First-principles data

With r2SCAN + T-matrix and Boltzmann transport, we obtain for zirconium replacing aluminum (ZrAl) in corundum (Al<sub>2</sub>O<sub>3</sub>) (RTA solution at 300 K, charge-neutral centers with 1 unpaired electron, N<sub>def</sub> = 1×10^20 cm^-3) (remark: this method missed its lab check; leaves out scattering by the defect's spin or reorientation) a ν at 50% cumulative κ<sub>L</sub> of 4.3 THz and a cutoff phonon mean free path for 50% accumulation of κ<sub>lat</sub> of 38 nm.
Calculations on interstitial Na in C [Fd-3m] (charge -1, no free-carrier scattering, 1e20 defects/cm³, 300 K, relaxation-time approximation) with HSE06 (partly with r2SCAN force constants) + T-matrix and Boltzmann transport (remark: the same calculation in r2SCAN missed its lab check on dopants that give free carriers; from a small supercell, whose images affect the defect strongly) yield a ν at 50% cumulative κ<sub>L</sub> of 3.8 THz and a cutoff phonon mean free path for 50% accumulation of κ<sub>lat</sub> of 3000 nm.
With r2SCAN + T-matrix and Boltzmann transport, we obtain for Mn on Ge's site in diamond-cubic Ge [Fd-3m] (neutral, 3 unpaired electrons, 1e20 defects/cm³, 300 K, relaxation-time approximation) (remark: this method missed its lab check; leaves out scattering by the defect's spin or reorientation) a ν at 50% cumulative κ<sub>L</sub> of 1.1 THz and a cutoff phonon mean free path for 50% accumulation of κ<sub>lat</sub> of 320 nm.
Calculations on chromium in an interstitial position (Cr<sub>i</sub>) in 3C-SiC [F-43m, #216] (300 K, defect conc. 1E20/cm3, q = +1, 5 unpaired e⁻, relaxation-time approx., excl. free-carrier scattering) with HSE06 (partly with r2SCAN force constants) + T-matrix and Boltzmann transport (remark: the same calculation in r2SCAN missed its lab check on dopants that give free carriers; the defect's scattering is probably a little low; leaves out scattering by the defect's spin or reorientation; may not be converged in the phonon mesh) yield a ν at 50% cumulative κ<sub>L</sub> of 2.1 THz and a cutoff phonon mean free path for 50% accumulation of κ<sub>lat</sub> of 2400 nm.